First-principles data

BLYP run on geikielite (magnesium metatitanate) (remark: the highest polar mode's) finished: TO(Γ) frequency = 675 cm^-1
PBE run on scheelite strontium tungstate (remark: the highest polar mode's) finished: TO(Γ) frequency = 781 cm^-1
r2SCAN run on wakefieldite (yttrium orthovanadate) (remark: the highest polar mode's) finished: TO(Γ) frequency = 822 cm^-1
HSE06+D3 run on Mn3O4 in I41/amd (remark: D3 may have made this false; the highest polar mode's) finished: TO(Γ) frequency = 622 cm^-1
revPBE+D3 run on rock-salt NaCl in No. 225 finished: TO(Γ) frequency = 181 cm^-1; vs lab value: zone-centre TO phonon 165 cm⁻¹ (table mostly at 300 K)
optB86b-vdW run on rock-salt magnesium sulphide finished: TO(Γ) frequency = 237 cm^-1; vs lab value: zone-centre TO phonon 237 cm⁻¹ (NaCl type)
HSE06+D3 run on cubic zirconium dioxide finished: TO(Γ) frequency = 276 cm^-1; vs lab value: zone-centre TO phonon 354 cm⁻¹ (fluorite)
PET-OMAD, harmonic, on a structure that the potential relaxed and DFT didn't run on B2 thallium(I) chloride finished: TO(Γ) frequency = 51.8 cm^-1; vs lab value: zone-centre TO phonon 63.7 cm⁻¹ (CsCl type)